Q: What does r2SCAN give for the (211) surface of Ag12Au17 (I-43m)?
A: The γ_surf is 0.92 J/m².

Q: What does r2SCAN+U give for the (120) surface of TmFeO3 (Pnma)?
A: The γ_surf is 1.60 J/m².

Task: estimate the r2SCAN+rVV10 result for the (110) surface of chalcopyrite CuGaSe2 (I-42d).
Answer: γ_surf 0.56 J/m²

Task: estimate the r2SCAN result for a CaGeK8S16Sc6(111) slab (#10).
Answer: γ_surf 0.42 J/m²